First-principles data

| Crystal | Symmetry | Method | Calculated bandgap [eV] |
|---|---|---|---|
| Pd6AuZn2 | Fmmm, orthorhombic | r²SCAN+SOC | 0.0 |